Computed values

LAK on r²SCAN geometries predicts that an O atom (neighbours Ga at 1.94 Å (which has 4 O), In at 2.25 Å (4 O), In at 2.27 Å (4 O), In at 2.27 Å (6 O); 2.82 Å from the defect) at an O vacancy (charge +1; the missing O was bonded to 2 In and 1 Zn; nearest metals In at 1.9 Å, In at 2.2 Å, Zn at 2.5 Å, Ga at 3.4 Å and Ga at 3.6 Å) in glassy InGaZnO4 (remark: a learned potential made the glass; this form is never the stable one in HSE06) has a s-channel spin population in the atom's projector augmented-wave sphere of 0.014 electrons and a p contribution to the atom's net spin in its projector augmented-wave (PAW) sphere of 0.123 electrons.